Compound  Symmetry  Case  experiment  Theory  Remark  Result
IrNb2Pt5  I4/mmm  -  -  r²SCAN+SOC  -  DOS near EF (about ±0.2 eV) 0.905 states/eV per atom
CaLi2OS  P4/mmm  -  -  hybrid DFT (HSE06)  -  mass density 2.340 g/cm3; mean nearest-neighbor separation 2.209 Å; lattice parameter a 3.954 Å; unit-cell edge length c 4.631 Å; average S-site bond length (12 nearest neighbors) 2.962 Å
Si3Sn5  Amm2  -  -  hybrid DFT (HSE06)  without LO-TO splitting  top zone-centre optical mode 402 cm^-1
TiAu2  I4/mmm  +1.2% biaxial strain in the (100) plane  -  DFT (LDA)  -  DOS near EF (about ±0.2 eV) 0.729 states/eV per atom; Fermi velocity averaged over the Fermi surface 1.933 10⁵ m/s; spin polarisation of the electronic states near the Fermi level 18.32 %; largest local magnetic moment (spin contribution) 0.258 Bohr magnetons
LaAu2ZnSi  I-4m2  -  -  r²SCAN+SOC  -  volume 20.2 Å³ per atom
Ac2Lu2S5Te  Amm2  -  -  r²SCAN+D3(BJ)-ATM  -  calculated Eg 0.56 eV
B2IrRhSr  I-4m2  -  -  HSE12s  -  DOS near EF (about ±0.2 eV) 0.050 states/eV per atom; arithmetic mean of the Voigt and Reuss shear moduli 75.90 GPa; Young's modulus (Voigt–Reuss–Hill average) 184.5 GPa; C11 338.8 GPa; C12 101.3 GPa; C13 22.55 GPa
NiAs-type BaO  P6_3/mmc  -  BaO (NaCl type, Fm-3m): smallest direct gap 3.98 eV (single crystal, 2 K, direct gap at X point)  DD-r²SCANH  -  calculated minimum direct energy gap 4.578 eV